Simulation summary

At the r²SCAN+rVV10 level, MoO2Cl2 on clean monoclinic ZrO2(001) (intact molecule, surface coverage 0.93 nm^-2) (remark: partly dissociated, with a bond stretched by over 18%; the surface is metastable, as it has a lower form; at best metastable, as a reacted form is lower in r2SCAN+rVV10; a bond of the surface opens) shows a d_min(Cl_ads-Zr_surf) of 2.61 Å, a d_min(O_ads-Zr_surf) of 2.11 Å, a d_min(Mo_ads-O_surf) of 1.93 Å, a largest change in Mo–Cl bond distance upon adsorption of 0.477 Å and a largest change in Mo–O bond distance upon adsorption of 0.118 Å.